Calculated properties

Cl substituting for S (next to 4 Cd) in CdZnSSe [P3m1] (25% Cl) was studied in r²SCAN+rVV10, where its theoretical highest occupied to lowest unoccupied eigenvalue gap equals 0.000 eV.

Iridium incorporated on the ruthenium sublattice (IrRu) in Al₂Ru₃La₅ [#199] (on 1 of 12 sublattice sites) was studied in HSE06, where its theoretical highest occupied to lowest unoccupied eigenvalue gap equals 0.000 eV.